DFT results

Task: estimate the r2SCAN result for substitutional Fe on the Bi site in Cu2InBi2Se2O4 [I4/mmm] (1 of 8 replaced).
Answer: near-Fermi-level density of states (DOS, window half-width ≈ 0.4 eV) 0.230 states/eV per atom, spin polarization ratio near the Fermi energy -1.92 %, net μ_spin per cell 3.039 μ_B and maximum site-projected spin moment 2.607 μ_B

Q: What does LDA give for a sheet of YZnPS?
A: The VBM depth below vacuum is 6.29 eV.